First-principles data

Q: What does HSE06-D3(BJ)//r²SCAN+rVV10 give for the reaction O-H* + O-Zr(NMe2)3* → (O)2Zr(NMe2)2* + HNMe2 (later ligand exchange; following O-H* + Zr(NMe2)4 → O-Zr(NMe2)3* + HNMe2; the grafted Zr is bonded to one O and one OH of the surface) on α-cristobalite SiO2(101) with 4.9 single silanols per nm² (1.63 nm² cell) (remark: the starting surface has a lower form)?
A: The slab LUMO energy relative to vacuum after the reaction step (any gaseous product removed) is -1.33 eV.

Q: What does HSE06-D3(BJ)//r²SCAN+rVV10 give for the reaction N-AlMeCl* + N2H4 → N-AlCl(NHNH2)* + CH4 (co-reactant's ligand exchange; following N-H* + AlMe2Cl → N-AlMeCl* + CH4; the grafted Al is bonded to one N and two NH2 of the surface) on β-Si3N4(0001) with respective NH2 and NH surface densities of 6.0 and 6.0 nm⁻² (computational cell spanning 1.50 nm^2)?
A: The slab LUMO energy relative to vacuum after the reaction step (any gaseous product removed) is -0.82 eV.